Calculated properties

orthorhombic Yb2PtGe6 (space group Amm2, #38); r2SCAN; density: 8.94 g/cm³
monoclinic Rb2NaLaBr6 (space group P21/c, #14); r²SCAN+rVV10 shifted to the HSE06 gap; onset of direct absorption at 1 per μm: 5.89 eV; calculated onset above band gap: 0.05 eV; onset of direct absorption at 10 per μm: 5.94 eV; direct absorption at 589 nm: 0.00 per μm; efficiency of an ideal solar cell 0.5 μm thick by direct absorption: 0.0 %
orthorhombic Y3Rh2Al9 (space group Immm, #71); r2SCAN; unscreened plasma energy of free electrons: 2.94 eV; least unscreened plasma energy over polarisations: 2.57 eV; lowest plasmon: 15.35 eV; plasmonic quality −ε1/ε2 at 633 nm: 0.05; sunlight absorbed by an opaque piece: 43 %; daylight through a 10 nm film: 22 %
hexagonal CeCoSnH2 (space group P63/mmc, #194); r2SCAN; volume: 14.1 Å³ per atom